A surface Ru atom (bonded to 6 Al and 4 Ru, and to O of the adsorbate; 0.1 Å above the adsorbate-free surface's top heavy atom; one of 4 alike) beside intact adsorbed RuO4 on clean (110)-oriented RuAl surface (coverage 1.00 per nm²) was studied in r²SCAN on r²SCAN+rVV10 geometries (remark: partly dissociated, with a bond stretched by over 18%; at best metastable, as a reacted form is lower), where its net Bader charge of the ruthenium atom in the ground state equals -1.40 e and its Bader charge on core-ionised Ru, counting the hole's positive charge equals -1.29 e.

Within r²SCAN on r²SCAN+rVV10 geometries, a surface Ru atom (bonded to 9 Ru, and to N of the adsorbate; 0.1 Å above the adsorbate-free surface's top heavy atom) beside intact adsorbed HNMe2 on bare Ru(0001) (coverage 0.99 per nm²) is found to have a net Bader charge of the ruthenium atom in the ground state of 0.10 e and a Bader charge on core-ionised Ru, counting the hole's positive charge of -0.18 e.